Calculated properties

When Fe2MnGa (I4/mmm) is calculated with r²SCAN, the ρλ figure of merit along the worst transport axis is 28.4 ×10⁻¹⁶ Ω m².